Computed values

Compound  Space group  Theory  Mean atomic volume [Å3/atom]
Na2GaAlO4  I-4  CAM-B3LYP  12.6